Computed values

* Mo–O bond breaking mediated by two HF in the MoO3 model compound MoO2(OH)-OMoO2OH in water, 3 additional explicit water molecules, 1 M preassociated etchant, incoming ligand binds to the metal first: r²SCAN-D4/SMD//B3LYP-D4 (remark: this method missed its lab check; the change with temperature is unreliable; a lower path may exist; the metal has fewer neighbors than in many solids, so may react far more easily than its film; the metal may hold too few waters; ωB97M-V's barriers on metals are below measured ones; forms with a further bridge, which can be much lower, were left out) log10 of the reaction rate per bond in 1/s from the Eyring equation at 80 °C with the preassociated etchant complex at 1 M 8.6